Computed values

## B1 BaO
DFT-PBEsol results
volume: 20.7 Å³/atom

## S₇SeSn₃Zr in P3m1, no. 156, +3.38% shear strain between [11-20] and [1-100]
HSE06+D3(BJ) results
remark: without LO-TO splitting
highest zone-center phonon: 373 cm-1

## In4AlSb5 in I-4m2
DFT (LDA) results
volume: 32.6 Å³/atom

## FeW₅ in P4/mmm, no. 123
DFT-PBEsol results
lowest optical phonon at the zone centre (negative if imaginary): 85.87 cm⁻¹